1. GaN, Zn_Ga–Mn_Ga center, charge 0, spin 3/2, about Cs symmetry, nucleus: Ga with 4 N at 1.93 to 2.00 Å, 3.18 Å from the atom with the most spin: DD-PBE0 on HSE06 geometries ⁶⁹Ga quadrupole coupling constant 17.3 MHz, ∫(ρ↑ − ρ↓) dV over the atom's Voronoi cell 0.005 electrons